{"compound": "(100) NbPd surface", "space_group": "C2/m", "system": "13.6 Å film", "method": "DFT-PBEsol", "surface energy σ [J/m²]": 2.04}
{"compound": "(100) Nb2RhCo2 surface", "space_group": "P4/mbm", "system": "13.5 Å film", "method": "DFT-PBEsol", "electronic density of states near the Fermi level (within about 0.2 eV) [states/eV per atom]": 0.959}
{"compound": "Zr2Sn2S5Se3", "space_group": "P3m1", "method": "r2SCAN+D3(BJ)", "lattice parameter along the a axis [Å]": 3.723, "c-axis length [Å]": 24.02}
{"compound": "Y4Ag4SeS3Te4", "space_group": "Cm", "method": "MACE-MPA-0 (machine-learned potential)", "bulk elastic modulus [GPa]": 54}